Computed values

Compound  Symmetry  System  Theory  Remark  Result  expt.
C10H8I2N2Pt  C2/c  at 2 GPa  rev-vdW-DF2  doubtful  harmonic average of the effective mass of holes over crystal directions 2.177 m0  -
BiAsTe  Pnma  -  v2-sregTM  doubtful  harmonic average of the effective mass of holes over crystal directions 0.208 m0  -
Rb3SbSeTe3  R3m  -  DFT-LDA  -  harmonic average of the effective mass of holes over crystal directions 0.950 m0  -
beta-tridymite SiO2  P63/mmc  -  mTASK  doubtful  harmonic average of the effective mass of holes over crystal directions 1.437 m0  -
Ag2ZnSnS4  P-42c  -  GGA-PBEsol  doubtful: the gap is so narrow that the bands may be inverted  harmonic average of the effective mass of holes over crystal directions 0.154 m0  -
Ga2HfO5  Cmcm  -  r²SCAN  doubtful  harmonic average of the effective mass of holes over crystal directions 1.381 m0  -
Ca2Nb2O7  C2/m  under biaxial strain of +1% in the (001) plane  r²SCAN  doubtful  harmonic average of the effective mass of holes over crystal directions 2.343 m0  -
MgZn6Se5Te2  R3m  -  r²SCAN  -  harmonic average of the effective mass of holes over crystal directions 0.391 m0  -
C5N4  R3c  +2.25% shear deformation between [1-100] and [11-20]  rev-vdW-DF2  doubtful  harmonic average of the effective mass of holes over crystal directions 2.929 m0  -
ilmenite-type CaSnO3  -  under biaxial strain of -3% in the (0001) plane  PBEsol+D3(BJ)  doubtful  harmonic average of the effective mass of holes over crystal directions 2.396 m0  -
SnMgSSe  -  two-dimensional crystal  vdW-DF-cx  -  harmonic average of the effective mass of holes over crystal directions 1.551 m0  -
Cs2LiIrO6  Fm-3m  -  TASK  doubtful  harmonic average of the effective mass of holes over crystal directions 7.455 m0  -
In2CS  I-42d  -  TASK  -  harmonic average of the effective mass of holes over crystal directions 0.288 m0; median photon energy hν for optical transitions 6.064 eV  -
Mg2Pb3Se3S2  Imm2  [100] axis strained uniaxially by -0.75%  GGA-PBEsol  -  harmonic average of the effective mass of holes over crystal directions 0.291 m0; elastic strain energy 0.339 meV per atom; uniaxial normal stress (compression negative) -0.567 GPa  -
Li2SiWO6  R3  -  DFT-LDA  doubtful  harmonic average of the effective mass of holes over crystal directions 2.412 m0  -
SnZnSe2  P3m1  -  vdW-DF-cx  -  harmonic average of the effective mass of holes over crystal directions 0.236 m0  -
Cd2PtO4  Cmmm  -  GGA-PBEsol  doubtful: the gap is so narrow that the bands may be inverted  harmonic average of the effective mass of holes over crystal directions 0.999 m0  -
CoCu3C6N6  P-31m  in the CoAg3C6N6 lattice  MS1  doubtful  harmonic average of the effective mass of holes over crystal directions 2.140 m0  -
Ba2CrNbO6  Fm-3m  [111] axis strained uniaxially by -0.8%  r²SCAN+rVV10  not the ground state; doubtful  harmonic average of the effective mass of holes over crystal directions 2.878 m0  -
urea phase IV (CH4N2O)  -  under an applied pressure of 2 GPa  r²SCAN+D3(BJ)  -  harmonic average of the effective mass of holes over crystal directions 3.567 m0  -
Bi2S2Te  R3m  -  DFT-LDA  -  harmonic average of the effective mass of holes over crystal directions 1.093 m0  -
MgAgGaSe3  Cm  -  rSCAN  -  harmonic average of the effective mass of holes over crystal directions 0.860 m0  -
CuGa2PS2  I-4m2  [001] axis strained uniaxially by +3%  revTPSS  -  harmonic average of the effective mass of holes over crystal directions 0.329 m0  -
C40H42  P-1  -  rVV10  doubtful  harmonic average of the effective mass of holes over crystal directions 3.688 m0  -
KAsSn2O6  Amm2  at 6 GPa  r²SCAN  -  harmonic average of the effective mass of holes over crystal directions 1.620 m0  -
Ca3YNP2  Immm  in the Ca3LaNP2 lattice  r²SCAN  -  harmonic average of the effective mass of holes over crystal directions 0.291 m0  -
Ga2S3  I41md  +2% strain along the [001] axis, no transverse cell relaxation  mBJ  -  harmonic average of the effective mass of holes over crystal directions 0.934 m0  -
C24H20ClNO2Te2  P-1  -  r²SCAN+D3(BJ)  doubtful  harmonic average of the effective mass of holes over crystal directions 4.875 m0  -
NaAs3O4I2  Amm2  under an applied pressure of 2 GPa  r²SCAN  -  harmonic average of the effective mass of holes over crystal directions 0.550 m0  -
AgAuZnSiS4  I-4  +1% biaxial strain in the (001) plane  optB88-vdW  -  harmonic average of the effective mass of holes over crystal directions 0.994 m0  -
MoSe2  P-6m2  at 1 GPa  SOGGA11  -  harmonic average of the effective mass of holes over crystal directions 1.150 m0  MoSe2 (phase not stated): hole mass 0.67 m_e (monolayer, spin-resolved, lighter of two spin-split valence bands)
BeCdHgS3  P3m1  -  r²SCAN  -  harmonic average of the effective mass of holes over crystal directions 0.412 m0; polycrystalline shear modulus in the Voigt-Reuss-Hill approximation 17.49 GPa; Young's modulus (Voigt–Reuss–Hill average) 48.16 GPa; C11 77.60 GPa; C12 52.20 GPa  -